Computed values

SiO$_2$-covered Si(111), Si atom (bonded to 4 Si at 2.31 to 2.54 Å; 2.5 Å from the defect's centre; 1.6 Å into the Si from the interface) at interstitial H (charge -1; 0.6 Å into the amorphous SiO2 from the interface) in a stack by PBEsol ΔSCF on HSE06 geometries (remark: atoms' shifts narrowly missed their lab check; one small model of the interface; the frozen core made Si's shifts 12% too large in test molecules) -> defect-induced shift in the Si 2p binding energy of the same atom -1.10 eV, Si 2p initial-state shift referenced to the same atom without the defect -1.03 eV, final-state relaxation contribution to the Si 2p BE shift vs. the same atom with no defect -0.07 eV